Simulation summary

| crystal | case | theory | remark | result |
|---|---|---|---|---|
| dissociation of adsorbed CH$_2$CNHCH into adsorbed CH$_2$CNHC and H on Ni(111) | - | rev-vdW-DF2 | not checked against measurements | ΔE of reaction with adsorbates at infinite separation 0.08 eV |
| SiF$_4$* dissociation into SiF$_3$* and F* on Si-terminated TaSi$_2$(10-12) with 3.9 preadsorbed Cl atoms per nm² | slab area 1.53 × 10⁻¹⁴ cm² per cell | r2SCAN+rVV10//rev-vdW-DF2 | not checked against measurements | ΔE of reaction with adsorbates at infinite separation -0.48 eV |
| dissociation of adsorbed SiF(CH$_3$)$_2$ into adsorbed Si(CH$_3$)$_2$ and F on Pt(111) | - | optB88-vdW//rev-vdW-DF2 | not checked against measurements | ΔE of reaction with adsorbates at infinite separation 1.55 eV |
| clean GaP(110) surface | etch step COF2(g) → COF (on 1 P) + F (on 1 Ga) (COF2 breaking its C-F bond), periodic surface cell, 1.25 nm² in area | RPBE//r2SCAN+rVV10 | not checked against measurements | energy of reaction, separated reactants to product -0.57 eV |
| the reaction TaCp2N* → TaCpN* + (Cp)* on N-terminated ε-TaN(10-11) | - | optB88-vdW//rev-vdW-DF2 | this method puts whole depositions too far uphill; an adsorbate's ring lies on the surface, and has nearly left its metal | ΔE of reaction with adsorbates at infinite separation -0.70 eV |
| Si$_{0.5}$Ge$_{0.5}$(100)-(2×1), with one F on each dimer atom | etch step (*GeF)(*Si)2SiF + F(g) → (*Si)2SiF2 + *GeF• (F• breaking the Si-Ge dimer bond, from the Si side), one Si whose initial neighbour distances are F 1.59, Si 2.35, Si 2.36, Ge 2.47 Å, in a 1.22 nm² cell | rev-vdW-DF2//r2SCAN+rVV10 | not checked against measurements; one random arrangement of the alloy | energy of reaction, separated reactants to product -4.67 eV |
| the reaction AlH(EtCp)* → Al(EtCp)* + H* on Al-terminated NiAl(100) | - | RPBE//rev-vdW-DF2 | this method puts whole depositions too far uphill; an adsorbate's ring lies on the surface, and has nearly left its metal | ΔE of reaction with adsorbates at infinite separation 0.00 eV |
| fluorinated α-phase Al$_2$O$_3$(0001) with 10.2 F per square nanometre | ligand transfer F* + Ga(CH3)3 → CH3* + GaF(CH3)2, which hands CH3 to a top Al atom (originally bonded to 2 O and 2 F), periodic surface cell, 1.37 nm² in area | RPBE//r2SCAN+rVV10 | not checked against measurements; the starting site has a lower form | energy of reaction between the separated reactants and the separated products 0.31 eV |
| otherwise clean Ge(001)-2×1 at ε∥ = −3.0% | reaction SiH2Cl* → SiH2* + Cl* (decomposition of an adsorbed fragment; the group's Cl moves to a surface Ge atom that is three or more bonds from its site, and its Si atom bonds to a surface Ge atom that is two bonds from its site) at the two atoms of one dimer (Ge-SiH2Cl and Ge-Cl), slab model with a 2.41 nm² lateral cell | rev-vdW-DF2//r2SCAN+rVV10 | not checked against measurements; the reference surface relaxed to a lower form | best-site reaction energy to the product, among the sites sampled 0.08 eV |
| step CH$_3$OH* → CH$_2$OH* + H* on DMPD-precovered Ru(0001) (1.3 DMPD/nm²) | 1.59 nm² cell, dmpd: 2,4-dimethylpentadienyl | rev-vdW-DF2 | not checked against measurements | ΔE of reaction with adsorbates at infinite separation -0.21 eV |
| the reaction CH3C(O)CHC(CH2)O* + O* → CH2C(O)CHC(CH2)O* + OH* on Rh(100) | - | RPBE//rev-vdW-DF2 | not checked against measurements | ΔE of reaction with adsorbates at infinite separation -0.46 eV |
| fluorine-terminated (0001) surface of α-quartz SiO$_2$ (9.7 F atoms per nm²) | etch step (*O)2SiF2 + HF(g) + H2O(g) → (*O)SiF3 + *OH + H2O(g) (HF breaking the Si-O back bond, with H2O as the proton's relay), simulation box with 1.44 nm² in-plane area | rev-vdW-DF2//r2SCAN+rVV10 | not checked against measurements; a state may be no true minimum | net energy change from isolated reactants to isolated products 0.06 eV |
| the reaction SiCl3OCH(CH3)2* → SiCl2OCH(CH3)2* + Cl* on Si/Ti-terminated Ti5Si3(0001) | - | r2SCAN+rVV10//rev-vdW-DF2 | not checked against measurements; run without spin, with rev-vdW-DF2's change with spin added; the program warned about an electronic state | ΔE of reaction with adsorbates at infinite separation -2.49 eV |
| reaction Cu(CF3C(O)CC(CF3)O)(cod)* → Cu(cod)* + CF3C(O)CC(CF3)O* on Al/Cu-terminated η2-CuAl(001) (axes b < c < a) | cod: 1,5-cyclooctadiene | r2SCAN+rVV10//rev-vdW-DF2 | this method puts whole depositions too far uphill | ΔE of reaction with adsorbates at infinite separation -0.93 eV |
| fluorinated silicate glass (SiOF) containing 7 at.% F (Si$_{36}$F$_8$O$_{68}$ cell) | reaction Si-O + HBr → Si-Br + H-O of one molecule with one Si-O bond, at one 1.59 Å bond picked as typical, with the attacked Si bonded to 1 F and 3 O, and the leaving O to 2 Si at an angle of 153° to the bond | r2SCAN on r2SCAN+rVV10 geometries | the same calculation in r2SCAN+rVV10 missed its lab check on reaction energies; the glass is a bond-switching model; the attacked bond doesn't fully break | reaction energy relative to the gas-phase molecule and the pristine glass (negative = exothermic) 1.48 eV |
| H-covered 3C-SiC(001) 2×1 surface | reaction H(g) + H* → H2(g) (abstraction by a radical) at a surface Si atom, slab model with a 1.52 nm² lateral cell | HSE06-D3(BJ)//r2SCAN+rVV10 | not checked against measurements | E(separated products) − E(separated reactants) -0.75 eV; reaction energy to the adsorbed product state, referenced to the separated reactants, before desorption -0.81 eV; desorption energy of the volatile product 0.06 eV |
| the reaction Al(CH3CH(CH2)CH3)F* → Al(CH3CH(CH2)CH3)* + F* on Al/Ru-terminated RuAl(110) | - | optB88-vdW//rev-vdW-DF2 | this method puts whole depositions too far uphill | ΔE of reaction with adsorbates at infinite separation 0.49 eV |
| reaction Cu(P(CH3)3)(Cp)* → Cu(cyclo[CCHCHCHCH])(P(CH3)3)* + H* on Cu(111) | - | RPBE//rev-vdW-DF2 | this method puts whole depositions too far uphill; an adsorbate's ring lies on the surface, and has nearly left its metal | ΔE of reaction with adsorbates at infinite separation 0.21 eV |
| CH$_2$NH$_2$(ads) → CH$_2$(ads) + NH$_2$(ads) on Mo$_5$Si$_3$(110) with Si termination | - | RPBE//rev-vdW-DF2 | not checked against measurements | ΔE of reaction with adsorbates at infinite separation -1.03 eV |
| bare Al(111) surface | reaction Br* + H* → HBr (ligand's removal by adsorbed hydrogen; following HBr → Br* + H*), slab model with a 1.10 nm² lateral cell | r2SCAN+rVV10 | not checked against measurements | reaction energy with products at infinite separation 1.22 eV; reaction energy, final state = products on the surface before desorption 0.99 eV; desorption energy of the volatile product 0.22 eV |
| reaction Ni(tmeda)Cl$_2$* + AlH(CH$_3$)$_2$* → Ni(tmeda)Cl* + AlH(CH$_3$)$_2$Cl* on Al-terminated Ni$_2$Al$_3$(10-11) | tmeda: tetramethylethylenediamine | rev-vdW-DF2 | this method puts whole depositions too far uphill | ΔE of reaction with adsorbates at infinite separation -0.45 eV |
| the reaction cyclo[C(CH3)CHCCHCH]* → cyclo[C(CH2)CHCCHCH]* + H* on Al-terminated D023-ZrAl3(110) | - | rev-vdW-DF2 | not checked against measurements | ΔE of reaction with adsorbates at infinite separation 0.25 eV |
| reaction Al(N(CH3)2)I* → AlI* + N(CH3)2* on Al/Cu-terminated θ-CuAl2(101) | - | RPBE//rev-vdW-DF2 | this method puts whole depositions too far uphill | ΔE of reaction with adsorbates at infinite separation 0.04 eV |
| reaction TiCpCl3* + Si* → TiCpCl2* + SiCl* on Si/Ti-terminated C54-TiSi2(131) (axes a < b < c) | - | r2SCAN+rVV10//rev-vdW-DF2 | this method puts whole depositions too far uphill | ΔE of reaction with adsorbates at infinite separation -0.61 eV |
| CH$_3$N(CH$_3$)CH$_2$CHN(CH$_3$)CH$_3$* → CH$_3$N(CH$_3$)CHCH$_2$* + N(CH$_3$)$_2$* step on the Ni/Si-terminated NiSi(010) slab (bulk axes ordered b < a < c) | - | rev-vdW-DF2 | not checked against measurements | ΔE of reaction with adsorbates at infinite separation -0.84 eV |
| organosilicate glass (SiCOH) with 25% of its bridges as Si-CH$_2$-Si (Si$_{32}$C$_{16}$O$_{48}$H$_{32}$ model) | reaction Si-C + H2S → Si-SH + H-C of one molecule with one Si-C bond, one site picked for a low-lying product, d(Si–C) = 1.9 Å, attacked Si bound to 1 O + 3 C, leaving C to 2 H + 2 Si, ∠Si–C–X = 108°, 109°, 117° | rev-vdW-DF2 on r2SCAN+rVV10 geometries | the same calculation in r2SCAN+rVV10 missed its lab check on reaction energies; the glass is a bond-switching model | reaction energy relative to the gas-phase molecule and the pristine glass (negative = exothermic) -0.62 eV |
| amorphous Si2N2O with 1.7 NH2, 3.4 OH and 3.4 NH per nm² | etch step (*O)Si(OH)3 + H2O(g) + H2O(g) → *OH + H2O(g) + Si(OH)4(g) (H2O breaking the last Si-O back bond, with a second H2O as the proton's relay; once the site has reacted with 2 H2O), at the Si that starts bonded to O at 1.62, O at 1.62, O at 1.63 and O at 1.63 Å, whose 1.62 Å bond breaks, 1.18 nm² cell | HSE06-D3(BJ)//r2SCAN+rVV10 | not checked against measurements; its edge-sharing tetrahedra may be unusually reactive; one patch of a glass that a learned potential made; one site of one small amorphous model; the surface is metastable, as it has a lower form | net energy change from isolated reactants to isolated products 0.92 eV; E(adsorbed products) − E(separated reactants) -0.73 eV; energy required to desorb both gaseous products 1.66 eV |
| fluorinated hexagonal wurtzite (P6_3mc) ZnO(10-10) with 11.9 F/nm² | ligand transfer F* + Ga(NMe2)3 → NMe2* + GaF(NMe2)2, which hands NMe2 to a top Zn atom (originally bonded to 4 F and 1 O), periodic surface cell, 1.34 nm² in area | RPBE//r2SCAN+rVV10 | not checked against measurements; its electronic state is in doubt; the path was followed in a higher electronic state; the surface is metastable, as it has a lower form | reaction energy to the adsorbed products, referenced to the separated reactants, excluding desorption 0.83 eV; energy to desorb the gaseous product -1.27 eV |
| the reaction HI* → H* + I* on Co/Si-terminated CoSi(100) precovered with 6.0 I per nm² | 1.17 nm² cell | optB88-vdW//rev-vdW-DF2 | not checked against measurements | ΔE of reaction with adsorbates at infinite separation -0.02 eV |
| pristine rutile GeO$_2$(110) | etch step *GeBr + HBr(g) → *GeBr-Br + H (on 1 O) (HBr splitting its H-Br bond; once the site has reacted with 1 HBr), simulation box with 1.07 nm² in-plane area | HSE06-D3(BJ)//r2SCAN+rVV10 | not checked against measurements; other bonds change too; sensitive to the slab's thickness | relative energy of the product (separated reactants = 0) -1.55 eV |
| reaction cyclo[CH2CH2CH2CH2CH]* → cyclo[CH2CH2CH2CHCH]* + H* on Mo/N-terminated β-Mo2N(001) | - | optB88-vdW//rev-vdW-DF2 | not checked against measurements | ΔE of reaction with adsorbates at infinite separation -0.29 eV |
| Al$_3$O$_3$N in the amorphous state | reaction Al-O + HBr → Al-Br + H-O of one molecule with one Al-O bond, lowest located in a site search for this bond type | rev-vdW-DF2 on r2SCAN+rVV10 geometries | the same calculation in r2SCAN+rVV10 missed its lab check on reaction energies; a learned potential made the glass; the search is unsure in glasses with a metal | reaction energy relative to the gas-phase molecule and the pristine glass (negative = exothermic) 1.19 eV |